Q: What does r²SCAN+rVV10 give for rhombohedral GeP₂Se₆ (R3) (temperature: 600 K)?
A: The heat-carrier mean free path (median) is 24 nm, the median v_g of heat-carrying phonons is 2.0 km/s and the median τ of heat-carrying phonons is 9.3 ps.